| Formula | Symmetry | Case | Method | Remark | Surface energy [J/m²] |
|---|---|---|---|---|---|
| orthorhombic SnPbSe2(100) surface | Cmmm | film thickness 10.6 Å | r2SCAN+rVV10 | doubtful | 0.50 |